Computed values

r²SCAN+rVV10 run on laitakarite (Bi4Se3) finished: Bi phonon band center = 74 cm-1, Se phonon band center = 114 cm-1
r²SCAN run on LiUN2 (I41/amd) finished: Li phonon band center = 326 cm-1, U phonon band center = 146 cm-1, N phonon band center = 395 cm-1
r²SCAN run on AlCuSiSe4 (I-4) finished: Cu phonon band center = 117 cm-1, Al phonon band center = 308 cm-1, Si phonon band center = 360 cm-1, Se phonon band center = 154 cm-1
r²SCAN+rVV10 run on Cs2ReCl6 (Fm-3m) finished: Cs phonon band center = 60 cm-1, Re phonon band center = 134 cm-1, Cl phonon band center = 181 cm-1
r²SCAN run on Mg2Zn3SeS4 (I-4m2) finished: Mg phonon band center = 265 cm-1, Zn phonon band center = 145 cm-1, Se phonon band center = 139 cm-1, S phonon band center = 261 cm-1
r²SCAN run on Y6SbO12 (R-3) finished: Y phonon band center = 172 cm-1, Sb phonon band center = 236 cm-1, O phonon band center = 400 cm-1
r²SCAN run on Sn5Ir6B2 (P-62m) finished: Ir phonon band center = 128 cm-1, Sn phonon band center = 138 cm-1, B phonon band center = 527 cm-1
r²SCAN run on Cr4MgSe8 (F-43m) finished: ⟨ωph⟩ = 166 cm-1, Debye temperature from the mean phonon frequency = 318 K, width of the largest phonon bandgap = 50 cm-1, zero-point vibrational energy (ZPVE) = 30.8 meV per atom, constant-volume specific heat capacity at 298 K = 0.353 kJ/(kg K)
r²SCAN+U run on RbFeS2O8 (P-3) finished: Rb phonon band center = 72 cm-1, Fe phonon band center = 243 cm-1, S phonon band center = 682 cm-1, O phonon band center = 508 cm-1
r²SCAN run on Lu4Sr3O9 (R3) finished: Sr phonon band center = 136 cm-1, Lu phonon band center = 144 cm-1, O phonon band center = 377 cm-1
r²SCAN run on L12 InAg3 finished: Ag phonon band center = 93 cm-1, In phonon band center = 100 cm-1
r²SCAN run on perovskite-type NbRbO3 (Amm2) finished: Rb phonon band center = 132 cm-1, Nb phonon band center = 247 cm-1, O phonon band center = 414 cm-1